Simulation summary

| crystal | space group | case | functional | remark | ΔEf [eV] |
|---|---|---|---|---|---|
| Mo₄SSeTe₆ | Cm, #8 | neutral tellurium-on-molybdenum antisite (Te_Mo) (site 3 of 4), 24-site supercell, all Δμ = 0 relative to the elemental phases | optB88-vdW | doubtful: it includes the strain energy of another functional's geometry | 3.7 |
| I₆NbV | P3̄1m, #162 | neutral iodine vacancy (Vac_I), 24-site supercell, all Δμ = 0 relative to the elemental phases | rVV10 | - | 2.4 |
| C₃Cr₂N₅Ti₆ | P1, #1 | neutral carbon vacancy (V_C) (site 1 of 3), 32-site supercell, all Δμ = 0 relative to the elemental phases | GGA-PBEsol | - | 0.8 |
| Ni₂TeY₅ | Fmmm, #69 | neutral nickel vacancy (V_Ni), 32-site supercell, all Δμ = 0 relative to the elemental phases | r²SCAN | - | 1.6 |